When α-PbO2-type SnO2 (Pbcn) is calculated with DFT-PBEsol, the ΔE<sub>f</sub> is -1.72 eV per atom. In experiments on SnO2 (tetragonal, P42/mnm), the formation enthalpy is -580.7 kJ/mol (298 K).